First-principles data

monoclinic Hf2TiGeSi4 [Pm] (+1.2% [010] uniaxial strain) was studied in DFT-PBE, where its maximum first-shell Hf–neighbour separation r_max equals 3.119 Å and its average Poisson strain equals -0.368 %. Within DFT-PBEsol, HfWO5 [Pmma] is found to have a maximum first-shell Hf–neighbour separation r_max of 2.468 Å. orthorhombic Hf3SnO8 [Pmm2] (+1% [100] uniaxial strain) was studied in DFT-PBE, where its maximum first-shell Hf–neighbour separation r_max equals 2.081 Å and its average Poisson strain equals -0.375 %. HfPtSe4 [P2/m] (-0.5% biaxial strain in the (100) plane) was studied in r2SCAN+D3(BJ), where its maximum first-shell Hf–neighbour separation r_max equals 2.662 Å and its strain component in the direction normal to (100) equals 0.452 %. orthorhombic ordered HfSn0.5Ge0.5O4 [Immm] (+1.2% [100] uniaxial strain) was studied in DFT-PBEsol, where its maximum first-shell Hf–neighbour separation r_max equals 2.082 Å and its average Poisson strain equals -0.393 %. HfTa3Si4 [Pmmm] was studied in DFT-PBEsol, where its maximum first-shell Hf–neighbour separation r_max equals 3.001 Å. Within DFT-PBEsol, HfZr4V2N7 [Cm] (+2% biaxial strain in the (001) plane) is found to have a maximum first-shell Hf–neighbour separation r_max of 2.335 Å and a strain component in the direction normal to (001) of -1.205 %. Within DFT-PBEsol, orthorhombic CaAl2HfO6 [Imm2] is found to have a maximum first-shell Hf–neighbour separation r_max of 2.110 Å. orthorhombic Hf2TiVN4 [Cmmm] ((001) biaxial strain, ε = +1%) was studied in DFT-PBEsol, where its maximum first-shell Hf–neighbour separation r_max equals 2.195 Å and its strain component in the direction normal to (001) equals -0.636 %. orthorhombic Hf3N2O3 [Cmcm] was studied in DFT-PBE, where its maximum first-shell Hf–neighbour separation r_max equals 2.320 Å. Within DFT-PBE, monoclinic ordered Hf0.25Zr0.5Ti0.25O2 [Cm] (at p = 4 GPa) is found to have a maximum first-shell Hf–neighbour separation r_max of 2.118 Å and a dilatation ΔV/V of -2.203 %. cotunnite HfO2 ((010) biaxial strain, ε = +2%) was studied in DFT-PBE, where its maximum first-shell Hf–neighbour separation r_max equals 2.262 Å and its strain component in the direction normal to (010) equals -1.531 %. Within DFT-PBE, HfTiSiGe [Pmm2] (at 2 GPa) is found to have a maximum first-shell Hf–neighbour separation r_max of 3.154 Å and a dilatation ΔV/V of -1.804 %. HfSi3CGe3 [Pmm2] was studied in DFT-PBEsol, where its maximum first-shell Hf–neighbour separation r_max equals 2.175 Å. monoclinic HfGeSiN4 [Cm] ((001) biaxial strain, ε = +1.2%) was studied in DFT-PBE, where its maximum first-shell Hf–neighbour separation r_max equals 2.261 Å and its strain component in the direction normal to (001) equals -1.018 %. Hf4SO7 [P1] (+1% uniaxial strain along [010]) was studied in DFT (LDA), where its maximum first-shell Hf–neighbour separation r_max equals 2.424 Å and its average Poisson strain equals -0.333 %. Within DFT (r2SCAN), monoclinic Hf6CN3 [Pm] ((100) biaxial strain, ε = -0.75%) is found to have a maximum first-shell Hf–neighbour separation r_max of 2.289 Å and a strain component in the direction normal to (100) of 0.339 %. HfZr3O8 [Pmm2] (+1.6% biaxial strain in the (100) plane) was studied in DFT-PBE, where its maximum first-shell Hf–neighbour separation r_max equals 2.080 Å and its strain component in the direction normal to (100) equals -1.249 %. HfTa2Ge6 [C222] was studied in DFT (r2SCAN), where its maximum first-shell Hf–neighbour separation r_max equals 2.937 Å. orthorhombic ordered Ba0.5Sr0.5Hf0.5Ti0.5O3 [Pmm2] ((001) biaxial strain, ε = -4.5%) was studied in DFT (LDA), where its maximum first-shell Hf–neighbour separation r_max equals 2.324 Å and its strain component in the direction normal to (001) equals 6.435 %. Within DFT-PBEsol, orthorhombic Ti2TaHfSi4 [Pmmm] ((001) biaxial strain, ε = +1%) is found to have a maximum first-shell Hf–neighbour separation r_max of 2.935 Å and a strain component in the direction normal to (001) of -0.980 %. orthorhombic ordered SrHf0.5Ti0.5O3 [Pmm2] ((100) biaxial strain, ε = +3%) was studied in DFT-PBEsol, where its maximum first-shell Hf–neighbour separation r_max equals 2.184 Å and its strain component in the direction normal to (100) equals -1.899 %. orthorhombic GeHfO4 [Cmmm] (-2.4% [001] uniaxial strain) was studied in DFT-PBE, where its maximum first-shell Hf–neighbour separation r_max equals 2.130 Å and its average Poisson strain equals 0.747 %. Within DFT (LDA), tetragonal ordered HfSn0.5Si0.5O4 [I-4m2] ((001) biaxial strain, ε = +2%) (remark: doubtful) is found to have a maximum first-shell Hf–neighbour separation r_max of 2.207 Å.